Simulation summary

DFT-PBEsol gives ordered SrZr₀.₅Ti₀.₅O₃ in P4/mmm (2/2 SL) (remark: doubtful) a hole effective mass (harmonic mean over directions) of 1.351 m_e.